Computed values

Crystal	Space group	Method	Result
BaIrO6Si	#149	DFT-PBEsol	density of states within about 0.2 eV of the Fermi energy 0.617 states/eV per atom; spin polarization around the Fermi energy 27.68 %; largest local magnetic moment (spin contribution) 0.662 μ_B
Cu2Rh2TiW	#44	TM	density of states within about 0.2 eV of the Fermi energy 0.993 states/eV per atom